Calculated properties

Li₂TaNbO₆ [R3], As_O (site 1 of 2), 1 in every 24 substituted
functional: GGA-PBEsol
remark: doubtful: it includes the strain energy of another functional's geometry
energy of substitution: 6.93 eV

LaYGeO5 [Pc], As substituting for O (site 4 of 10), 1 in 20
functional: SevenNet-0 (machine-learned potential)
energy of substitution: 5.09 eV

SnGeSi [P3m1], Al substituting for Sn (next to 4 Ge), 1 in 8
functional: DFT-LDA
remark: doubtful: it includes the strain energy of another functional's geometry
energy of substitution: -0.14 eV

SnGe [R3̄m], Ga_Sn, 1 in every 14 substituted
functional: GGA-PBEsol
energy of substitution: 0.06 eV

Zr₄MoC₅ [R3̄m], Ta_Zr (site 1 of 2), 1 in every 12 substituted
functional: r2SCAN meta-GGA
remark: doubtful: it includes the strain energy of another functional's geometry
energy of substitution: 0.51 eV

shandite Co₃InSnS₂, Sb_Sn, 1 in every 4 substituted
functional: PET-OMat-S (machine-learned potential)
energy of substitution: 0.43 eV

TiTaSi₄ [F222], Al_Si (14-fold site), 1 in every 24 substituted
functional: GGA-PBE
remark: doubtful: it includes the strain energy of another functional's geometry
energy of substitution: 0.17 eV

CaMgSi [Pnma], Ta substituting for Ca, 1 in 8
functional: GGA-PBEsol
remark: doubtful
energy of substitution: 2.80 eV